First-principles data

Calculations on NaK3ZrSe2S2 (Cmm2) with PBEsol (remark: doubtful) yield a reciprocal of the direction-averaged inverse hole effective mass of 5.238 m₀.